Calculated properties

Crystal & Space group & System & Functional & Remark & Result \\
\hline
AlCd$_{2}$AgTe$_{4}$ & Pmm2, no. 25 & Bi atom occupying a Te lattice site (next to 1 Ag, 1 Al and 2 Cd), 1/16 substitution & r²SCAN & doubtful & density of states within about 0.4 eV of the Fermi level 0.130 states/eV per atom \\
SiGe$_{3}$O$_{8}$ & P3m1, no. 156 & - & GGA-PBE & doubtful: the cell and its end members may not have kept one structure & energy of mixing from SiO2 and GeO2 in the P63/mmc structure 10.57 meV/atom \\
NbVO$_{4}$ & I4$_{1}$md, no. 109 & - & GGA-PBE & - & density of states within about 0.4 eV of the Fermi level 0.394 states/eV per atom; spin polarisation near the Fermi level 80.26 %; largest spin moment on one atom 1.620 μB \\
ScSi$_{2}$NbTe$_{8}$ & Cm, no. 8 & neutral vacant Si site (next to 1 Nb and 3 Te), 36-atom simulation cell & GGA-PBEsol & - & mean outward shift of the defect site's first shell of neighbours 0.023 Å; largest shift of a host atom 0.186 Å \\
PtTiZr$_{2}$Si$_{4}$ & Pm, no. 6 & - & GGA-PBE & - & formation energy -0.68 eV per atom \\
MnFe2Co & P3m1 & - & PET-OMat-S (machine-learned potential) & without LO-TO splitting & highest zone-center phonon 274 cm⁻¹ \\
Mo$_{3}$Te$_{4}$Se$_{2}$ & - & two-dimensional crystal & GGA-PBE & - & ionization energy 4.96 eV \\
ferroelectric NaNO$_{2}$(100) & - & 3.5-Å-thick slab & GGA-PBEsol & - & surface energy 0.16 J/m² \\
SnGeF$_{4}$ & C222$_{1}$, no. 20 & - & SevenNet-0 (machine-learned potential) & - & formation energy -2.18 eV per atom \\
Sn$_{2}$S$_{3}$Se & Imm2, no. 44 & neutral vacant S site (site 2 of 3), 24-atom simulation cell & GGA-PBE & - & mean outward shift of the defect site's first shell of neighbours 0.122 Å; largest shift of a host atom 0.457 Å \\
Zn$_{3}$HgSe$_{2}$Te$_{2}$ & Pmm2, no. 25 & - & GGA-PBEsol & - & lattice constant a 4.211 Å; lattice constant b 4.231 Å; lattice constant c 11.97 Å \\
ScZr$_{3}$N$_{4}$ & Pm$\bar{3}$m, no. 221 & O atom occupying a N lattice site (next to 2 Sc and 4 Zr), 1/16 substitution & GGA-PBE & - & density of states within about 0.4 eV of the Fermi level 0.309 states/eV per atom \\
Al$_{2}$Ga$_{3}$InN$_{6}$ & Cm, no. 8 & - & GGA-PBE & - & lattice constant a 16.93 Å; lattice constant b 3.236 Å; lattice constant c 5.264 Å \\
Ti5MoN6 & C2/m & (100) surface, 4.5 Å film & BLYP & - & density of states within about 0.2 eV of the Fermi level 0.745 states/eV per atom \\
ferroelectric TaLiO$_{3}$ & - & Ti atom occupying a Ta lattice site, 1/8 substitution & GGA-PBEsol & - & lattice constant a 5.130 Å; lattice constant c 13.76 Å; mean distance from the doped site to its 6 nearest neighbours 1.969 Å; change in volume per atom -0.452 % \\
MnSiN$_{2}$ & Pna2$_{1}$, no. 33 & Bi atom occupying a Si lattice site, 1/8 substitution & GGA-PBEsol & - & net spin moment of the cell 1 μB; largest spin moment on one atom 4.031 μB \\
GeSi$_{3}$(11$\bar{2}$0) & P3m1, no. 156 & 11.7 Å film with H-terminated surfaces & GGA-PBEsol & - & electron affinity 3.48 eV \\
ZnSiO3 & C2/m & N substituting for O (next to 2 Si and 1 Zn), 1 in 18 & SevenNet-0 (machine-learned potential) & - & substitution energy 4.08 eV \\
Sc$_{4}$YN$_{5}$ & I4/mmm, no. 139 & neutral vacant Y site, 50-atom host supercell, chemical potentials taken from the elemental phases & r²SCAN & - & formation energy 9.28 eV \\
MgBeO$_{2}$(11$\bar{2}$0) & P3m1, no. 156 & 9.1-Å-thick slab & GGA-PBE & - & mean distance to the nearest neighbour 1.681 Å; distance between the film's outermost nuclei 7.855 Å; shortest distance between two atoms 1.546 Å \\
La$_{4}$N$_{3}$H$_{2}$F & P2/m, no. 10 & - & GGA-PBE & doubtful: it includes the strain energy of another functional's geometry & energy of mixing from La4N3F3 and La4N3H3 in the P2/m structure -2.672 meV/atom \\
CuNaO$_{2}$ & C2/m, no. 12 & - & GGA-PBE & - & formation energy -1.00 eV per atom \\
SnSiGe4C6 & Cm & - & r²SCAN & - & mean distance from Si to its 4 nearest neighbours 1.939 Å; mean distance from Ge to its 4 nearest neighbours 1.993 Å \\
Hf4CN3 & C2/m & - & GGA-PBE & - & shortest distance between two atoms 2.260 Å \\
α-AlF$_{3}$ & R$\bar{3}$c, no. 167 & Cd atom occupying an Al lattice site, 1/8 substitution & MACE-MPA-0 (machine-learned potential) & - & substitution energy 7.06 eV \\
Na5InS4 & P21/m & - & vdW-DF-cx & - & volume 23.6 Å³ per atom \\
Sb$_{3}$GaSe$_{4}$Te$_{2}$ & Cm, no. 8 & two-dimensional crystal, layer count 1 & r2SCAN+D4 & doubtful & electron affinity 4.26 eV \\
In$_{2}$SeS & P6$_{3}$mc, no. 186 & - & PET-OMat-S+D3(BJ) (machine-learned potential) & - & shear modulus (Hill average) 15.56 GPa; Young's modulus (Hill average) 40.21 GPa; elastic constant C11 71.68 GPa; elastic constant C12 28.17 GPa; elastic constant C13 16.46 GPa; elastic constant C33 40.56 GPa \\
Ti2Sn2S5Se3 & Pm & - & r2SCAN+D3(BJ) & - & mean distance from Ti to its 6 nearest neighbours 2.500 Å \\
Ga$_{3}$As$_{2}$Sb & P3m1, no. 156 & - & GGA-PBE & - & lattice constant a 4.189 Å; lattice constant c 20.52 Å \\
Cd$_{3}$Pb$_{3}$SeS$_{2}$Te$_{3}$ & Cm, no. 8 & - & GGA-PBE & - & density 7.282 g/cm³; mean distance to the nearest neighbour 2.927 Å; lattice constant a 7.456 Å; lattice constant b 12.90 Å; lattice constant c 7.472 Å; β of the conventional cell 109.5 ° \\
TiIrO4 & P21/c & (010) surface, 7.3 Å film & GGA-PBEsol & - & work function 6.08 eV \\